Computed values

Ga3≡N• dangling bond near the SiO2/GaN(1-100) interface, 0.9 Å into the GaN from interface 2 by TASK (remark: one site in one model; shallow levels aren't counted) → energetically favoured charge state with E_F at the top of the GaN valence band 0.00 e, lowest-energy charge state with the Fermi level at the GaN CBM -1 e